Within HSE06 on r²SCAN geometries, an O atom (bonded to 1 In, 1 Ga and 1 Zn; 2.88 Å from the defect) at an O vacancy holding one H (charge -1; as H on metal; the missing O was bonded to 1 In, 1 Ga and 1 Zn; nearest metals In at 1.7 Å, Ga at 1.8 Å, Zn at 2.1 Å, Zn at 2.8 Å and Ga at 3.1 Å) in amorphous InGaZnO4 generated with a cooling rate of 3 K/ps (remark: such values missed their lab check; a learned potential made the glass; metals trap two of the electrons, and in HSE06 such forms are almost never as stable as charge +1) is found to have a NQCC C_Q for ¹⁷O of 3.50 MHz.